Calculated properties

1. VNi3Se4 (P-42m): PBEsol+DMFT largest screened d-shell local moment in the paramagnetic phase 0.266 μB, instantaneous d-shell moment (maximum over sites) 1.891 μB, QP mass enhancement 1.590
2. MnFe3Al4 (P4/mmm): PBEsol+DMFT largest screened d-shell local moment in the paramagnetic phase 2.116 μB, instantaneous d-shell moment (maximum over sites) 2.642 μB
3. V2CrS4Se2 (P3m1): PBEsol+DMFT largest screened d-shell local moment in the paramagnetic phase 0.475 μB, instantaneous d-shell moment (maximum over sites) 2.024 μB, QP mass enhancement 1.482
4. Mn2Cu2N (P4/mmm): PBEsol+DMFT largest screened d-shell local moment in the paramagnetic phase 3.687 μB, instantaneous d-shell moment (maximum over sites) 3.770 μB
5. GdCoPbSi2 (Ama2): PBEsol+DMFT largest screened d-shell local moment in the paramagnetic phase 0.071 μB, instantaneous d-shell moment (maximum over sites) 1.330 μB, QP mass enhancement 1.117
6. A15 Nb3Au, biaxial ε_∥ = -3.6%, (001) plane: PBEsol+DMFT largest screened d-shell local moment in the paramagnetic phase 0.195 μB, instantaneous d-shell moment (maximum over sites) 1.752 μB, QP mass enhancement 1.151
7. NbCo4Pt (F-43m): PBEsol+DMFT largest screened d-shell local moment in the paramagnetic phase 0.583 μB, instantaneous d-shell moment (maximum over sites) 1.740 μB, QP mass enhancement 1.803
8. Li2MoS4 (Fd-3m): PBEsol+DMFT largest screened d-shell local moment in the paramagnetic phase 0.000 μB, instantaneous d-shell moment (maximum over sites) 1.728 μB
9. cobalt (Pm-3n): PBEsol+DMFT largest screened d-shell local moment in the paramagnetic phase 0.944 μB, instantaneous d-shell moment (maximum over sites) 1.658 μB, QP mass enhancement 2.527
10. Ru3Al2Si (Cmmm), biaxial ε_∥ = +1.5%, (100) plane: PBEsol+DMFT largest screened d-shell local moment in the paramagnetic phase 0.122 μB, instantaneous d-shell moment (maximum over sites) 1.413 μB, QP mass enhancement 1.152
11. Y5Ti3N8 (R-3m), uniaxial [1-100] strain of +1.6%, laterally clamped: PBEsol+DMFT largest screened d-shell local moment in the paramagnetic phase 0.085 μB, instantaneous d-shell moment (maximum over sites) 1.366 μB, QP mass enhancement 1.134
12. BiNiO3 (R3c): PBEsol+DMFT largest screened d-shell local moment in the paramagnetic phase 0.615 μB, instantaneous d-shell moment (maximum over sites) 1.381 μB, QP mass enhancement 2.615
13. InMn2Rh3 (P4/mmm), -1.6% axial strain in the [001] direction: PBEsol+DMFT largest screened d-shell local moment in the paramagnetic phase 3.818 μB, instantaneous d-shell moment (maximum over sites) 3.946 μB
14. CoAu7 (I4/mmm): PBEsol+DMFT (remark: not the ground state) largest screened d-shell local moment in the paramagnetic phase 1.829 μB, instantaneous d-shell moment (maximum over sites) 1.937 μB
15. CoPt6Sn (P4/mmm): PBEsol+DMFT largest screened d-shell local moment in the paramagnetic phase 1.794 μB, instantaneous d-shell moment (maximum over sites) 1.975 μB
16. MnFe2PtNi4 (P4/mmm): PBEsol+DMFT largest screened d-shell local moment in the paramagnetic phase 3.083 μB, instantaneous d-shell moment (maximum over sites) 3.372 μB